Simulation summary

Calculations on Sn3SeS5 [P3m1] (+1.5% biaxial (0001) strain at constant perpendicular cell length) with HSE06+D3(BJ) yield a calculated lowest direct bandgap of 2.174 eV, a strain energy per atom of 5.390 meV per atom and an average in-plane normal stress (+ tensile, − compressive) of 2.510 GPa.
With LDA, we obtain for CaGa2S3Se [P1] a calculated lowest direct bandgap of 2.626 eV.
Calculations on BiTeSe [C2/m] with PBEsol0 yield a calculated lowest direct bandgap of 1.240 eV.
Calculations on HfTiS4 (hafnium titanium sulfide) [P-3m1] with HSE06+D3(BJ) yield a calculated lowest direct bandgap of 1.312 eV.
Calculations on LiLaS2 (lithium lanthanum sulfide) [R3m] with HSE06 yield a calculated lowest direct bandgap of 3.275 eV.
In the lab, unstrained SrO (NaCl type, Fm-3m) shows a smallest direct gap of 5.79 eV (single crystal, 2 K, direct gap at X point). Calculations on rock-salt SrO (+3.6% [001]/[110] shear strain) with sX-LDA yield a calculated lowest direct bandgap of 4.448 eV, a strain energy per atom of 4.275 meV per atom and a stress in shear of 2.155 GPa.
With WC, we obtain for GaAl3P3Sb [Pmm2] a calculated lowest direct bandgap of 0.798 eV.
In the lab, MgO (rocksalt, Fm-3m) shows a band gap of 7.77 eV (300 K). Calculations on MgO (magnesium oxide) [P3m1] with WC yield a calculated lowest direct bandgap of 3.491 eV.
With HSE06, we obtain for CaHfGeO5 [C2/c] ((001)-plane biaxial strain: +1%) a calculated lowest direct bandgap of 5.605 eV.
Calculations on brownmillerite Sr2In2O5 (uniaxial [001] strain of +1%) with PBEsol yield a calculated lowest direct bandgap of 1.025 eV.
Calculations on KClF2 [R-3m] with DD-RSH-CAM yield a calculated lowest direct bandgap of 9.268 eV.
Calculations on Cd2HgZnTe4 [Cm] with HSE06 yield a calculated lowest direct bandgap of 1.127 eV.
Calculations on Al2PAsO8 [Cmmm] (+2.4% [001]/[100] shear strain) with DD-r2SCANH yield a calculated lowest direct bandgap of 5.728 eV.
Calculations on Cs2HfCl4Br2 [I4/mmm] with evGW0@r2SCAN yield a calculated lowest direct bandgap of 6.851 eV.
Calculations on K2WO4 [I-42m] with HSE12 yield a calculated lowest direct bandgap of 6.454 eV, a Hill-averaged shear modulus GH of 4.40 GPa, a Young's modulus E in the Hill approximation of 12.24 GPa, a C11 of 28.25 GPa, a C12 of 16.46 GPa and a C13 of 15.49 GPa.
Experiment gives Al0.5In0.5N (alloy, wurtzite, P63mc) an optical gap of 2.56 eV (film, sputtered on sapphire, degenerate n-type 10^20-10^21 cm-3, Burstein-Moss shifted). Calculations on InAlN2 (indium aluminum nitride) [Pmn21] (uniaxial [010] strain of +0.8%) with HSE06 yield a calculated lowest direct bandgap of 2.168 eV.